4H-SiC(0001):OH, one OH group per outermost Si, reaction O-H* + InMe3 → O-InMe2* + CH4 (first ligand exchange), 0.98 nm² cell by transition-state theory on rev-vdW-DF2//r²SCAN+rVV10 (remark: r2SCAN+rVV10 missed its lab check on barriers; on the hexagonally stacked one of this polytype's two terraces) => log10 of the reaction rate per free site (s⁻¹) from the gas phase at 1 Torr and 100 °C -0.2, log10 of the reaction rate per free site (s⁻¹) from the gas phase at 1 Torr and 200 °C -0.3, log10 of the reaction rate per free site (s⁻¹) from the gas phase at 1 Torr and 300 °C -0.3, log10 of the reaction rate per free site (s⁻¹) from the gas phase at 1 Torr and 400 °C -0.3, base-10 logarithm of the forward reaction rate constant (s⁻¹) from the adsorbed complex at 100 °C 6.4, base-10 logarithm of the forward reaction rate constant (s⁻¹) from the adsorbed complex at 200 °C 7.7
fluorinated monoclinic ZrO2(-111), with 18.0 F per nm², ligand transfer F* + Zn(C2H5)2 → C2H5* + ZnF(C2H5), which hands C2H5 to a top Zr atom (originally bonded to 5 F and 3 O), 1.33 nm² cell by transition-state theory on rev-vdW-DF2//r²SCAN+rVV10 (remark: r2SCAN+rVV10 missed its lab check on barriers; the products lie above the transition state; the starting site has a lower form; the surface is metastable, as it has a lower form) => log10 of the reaction rate per free site (s⁻¹) from the gas at 1 Torr and 150 °C -7.4, log10 of the reaction rate per free site (s⁻¹) from the gas at 1 Torr and 250 °C -6.1, log10 of the reaction rate per free site (s⁻¹) from the gas at 1 Torr and 350 °C -5.2, log10 of the surface reaction rate constant in s⁻¹ at 150 °C, from the adsorbed state 0.9, log10 of the surface reaction rate constant in s⁻¹ at 250 °C, from the adsorbed state 2.9, log10 of the surface reaction rate constant in s⁻¹ at 350 °C, from the adsorbed state 4.3
amorphous SiO2 with 4.1 OH per nm², reaction (O)2Si(OEt)2* + H2O → (O)2Si(OH)(OEt)* + EtOH (co-reactant's ligand exchange; following O-H* + Si(OEt)4 → O-Si(OEt)3* + EtOH and then O-H* + O-Si(OEt)3* → (O)2Si(OEt)2* + EtOH; the grafted Si is bonded to two O of the surface), 1.45 nm² cell by transition-state theory on HSE06-D3(BJ)//r²SCAN+rVV10 (remark: r2SCAN+rVV10 missed its lab check on barriers; one patch of a glass that a learned potential made) => log10 of the reaction rate per free site (s⁻¹) from the gas phase at 1 Torr and 100 °C -9.8, log10 of the reaction rate per free site (s⁻¹) from the gas phase at 1 Torr and 200 °C -7.6, log10 of the reaction rate per free site (s⁻¹) from the gas phase at 1 Torr and 300 °C -6.2, log10 of the reaction rate per free site (s⁻¹) from the gas phase at 1 Torr and 400 °C -5.2, base-10 logarithm of the forward reaction rate constant (s⁻¹) from the adsorbed complex at 100 °C -5.3, base-10 logarithm of the forward reaction rate constant (s⁻¹) from the adsorbed complex at 200 °C -2.1
Si(111) with a single hydrogen atom chemisorbed on each first-layer silicon atom, etch step (*Si)3Si(OCH3) + H2O(g) → (*Si)2Si(OCH3)(OH) + *SiH (H2O breaking the Si-Si back bond), 1.15 nm² cell by transition-state theory on HSE06-D3(BJ)//r²SCAN+rVV10 (remark: r2SCAN+rVV10 missed its lab check on barriers) => log10 of the reaction rate per free site in s⁻¹ from the gas phase at 1 Torr and 25 °C -26.0, log10 of the reaction rate per free site in s⁻¹ from the gas phase at 1 Torr and 250 °C -13.8, log10 of the reaction rate per free site in s⁻¹ from the gas phase at 1 Torr and 600 °C -7.2, log10 k (k in s⁻¹, reaction from the adsorbed state, 25 °C) -20.8, log10 k (k in s⁻¹, reaction from the adsorbed state, 250 °C) -7.1
a-Si3N4 surface at coverages of 4.3 nm⁻² for NH2 and 4.3 nm⁻² for NH, etch step (*N)SiF3 + HCl(g) → *NH + SiClF3(g) (HCl breaking the last Si-N back bond; once the site has reacted with 2 HF), at the Si that starts bonded to F at 1.57, F at 1.58, F at 1.59 and N at 1.68 Å, whose 1.68 Å bond breaks, 1.16 nm² cell by transition-state theory on HSE06-D3(BJ)//r²SCAN+rVV10 (remark: r2SCAN+rVV10 missed its lab check on barriers; a higher saddle may lie on the way; its edge-sharing tetrahedra may be unusually reactive; one patch of a glass that a learned potential made; one site of one small amorphous model; the reference surface relaxed to a lower form; the surface is metastable, as it has a lower form) => log10 of the reaction rate per free site in s⁻¹ from the gas phase at 1 Torr and 250 °C -18.7, log10 of the reaction rate per free site in s⁻¹ from the gas phase at 1 Torr and 600 °C -10.2
β-ZrF4(100), ligand transfer F* + SiFCl3 → Cl* + SiF2Cl2, which hands Cl to a top Zr atom (originally bonded to 6 F), 1.54 nm² cell by transition-state theory on HSE06-D3(BJ)//r²SCAN+rVV10 (remark: r2SCAN+rVV10 missed its lab check on barriers) => log10 of the reaction rate per free site (s⁻¹) from the gas at 1 Torr and 150 °C -4.2, log10 of the reaction rate per free site (s⁻¹) from the gas at 1 Torr and 250 °C -3.5, log10 of the reaction rate per free site (s⁻¹) from the gas at 1 Torr and 350 °C -2.9, log10 of the surface reaction rate constant in s⁻¹ at 150 °C, from the adsorbed state 0.3, log10 of the surface reaction rate constant in s⁻¹ at 250 °C, from the adsorbed state 2.5, log10 of the surface reaction rate constant in s⁻¹ at 350 °C, from the adsorbed state 3.9
Ge(100)-(2×1):H with one H per dimer atom, etch step (*Ge)2(*GeH)Ge• + CH2F2(g) → (*Ge)2(*GeH)GeF + CH2F(g) (the dangling bond taking F from CH2F2), 1.28 nm² cell by transition-state theory on RPBE//r²SCAN+rVV10 (remark: r2SCAN+rVV10 missed its lab check on barriers; semilocal DFT tends to lower or remove radicals' barriers) => log10 of the reaction rate per free site in s⁻¹ from the gas phase at 1 Torr and 25 °C -17.3, log10 of the reaction rate per free site in s⁻¹ from the gas phase at 1 Torr and 250 °C -8.5, log10 of the reaction rate per free site in s⁻¹ from the gas phase at 1 Torr and 600 °C -3.6
5-fold site of α-AlF3(01-12), ligand transfer F* + SiCl3(CH3) → Cl* + SiFCl2(CH3), which hands Cl to a top Al atom (originally bonded to 5 F), 1.92 nm² cell by transition-state theory on ωB97M-V//r²SCAN+rVV10 (remark: r2SCAN+rVV10 missed its lab check on barriers; the products lie above the transition state) => log10 of the reaction rate per free site (s⁻¹) from the gas at 1 Torr and 350 °C 3.9, log10 of the surface reaction rate constant in s⁻¹ at 150 °C, from the adsorbed state 8.6, log10 of the surface reaction rate constant in s⁻¹ at 250 °C, from the adsorbed state 9.2, log10 of the surface reaction rate constant in s⁻¹ at 350 °C, from the adsorbed state 9.7